{"compound": "siloxane-terminated α-quartz SiO2(0001), bare", "system": "etch step (*O)3SiF + HCl(g) → (*O)2SiClF + *OH (HCl breaking the Si-O back bond; once the site has reacted with 1 HF), simulation cell of 1.44 nm²", "method": "transition-state theory on RPBE//r²SCAN+rVV10", "remark": "r2SCAN+rVV10 missed its lab check on barriers", "log10 of the reaction rate per free site in s⁻¹ from the gas phase at 1 Torr and 25 °C": -23.3, "log10 of the reaction rate per free site in s⁻¹ from the gas phase at 1 Torr and 250 °C": -12.4, "log10 of the reaction rate per free site in s⁻¹ from the gas phase at 1 Torr and 600 °C": -6.4}